{"compound": "wurtzite aluminum nitride", "system": "Y_Al-C_N associate, charge 0, spin 1/2, about C3v symmetry, nucleus: Al with 4 N at 1.88 to 1.89 Å, 4.19 Å from the atom with the most spin, mean of 6 alike", "method": "HSE06", "²⁷Al quadrupolar coupling constant [MHz]": 1.17, "electric field gradient asymmetry parameter": 0.55, "spin density integrated over the atom's Voronoi cell [electrons]": 0.002, "atomic p spin population ρp (PAW sphere) [electrons]": 0.001, "d-orbital spin population in the atom's PAW sphere [electrons]": 0.001}